compound  space group  case  functional  surface energy of the lowest termination of the easiest face at the C-rich limit [J/m²]  work function of the lowest termination of the easiest face at the C-rich limit [eV]
rhombohedral Ti2Ta2C3  R-3m, rhombohedral  rich: C  r²SCAN  2.19  4.37
rhombohedral Ti4MoC5  R-3m, rhombohedral  -  r²SCAN  1.59  4.10
rhombohedral Ta2Mo2C3  R-3m, rhombohedral  rich: C  r²SCAN  1.85  3.87
rhombohedral Hf3ZrC2  R-3m, rhombohedral  rich: C  r²SCAN  1.93  3.66